Computed values

When BeZnSn2As4 (space group #82) is calculated with DFT (r2SCAN), the elastic stiffness C16 is 0.2 GPa. When YAlS3 (space group Pnma) (at 300 K) is calculated with DFT (r2SCAN), the lattice thermal conductivity κL of an individual 100 nm crystallite along the a axis is 2.1 W/(m·K), the lattice contribution to the thermal conductivity along b within one grain of size 100 nm is 2.1 W/(m·K) and the lattice thermal conductivity along the c axis within a single 100 nm grain is 1.8 W/(m·K).